{"formula": "Be5Pd3", "sg": "P4/mmm", "xc": "DFT-r2SCAN", "resistivity at 300 K of a square wire 8 nm wide in r2SCAN [μΩ cm]": 23.8}
{"formula": "Ba4NaB3N6", "sg": "Im-3m", "xc": "the Bethe-Salpeter equation (on r2SCAN's bands, from G0W0's gap)", "calculated photon energy of the first bright exciton (counted from G0W0's gap) [eV]": 4.02}
{"formula": "CdSr2P2", "sg": "Pmmn", "xc": "DFT-r2SCAN", "energy of formation [eV/atom]": -1.04}
{"formula": "P3N3Cl6", "sg": "R32", "xc": "r2SCAN+D4", "field gradient Vzz at Cl [10²¹ V/m²]": 28.86, "asymmetry η of the gradient at Cl": 0.00, "quadrupole resonance frequency of ³⁵Cl [MHz]": 28.51, "quadrupole coupling of ³⁵Cl [MHz]": 57.02}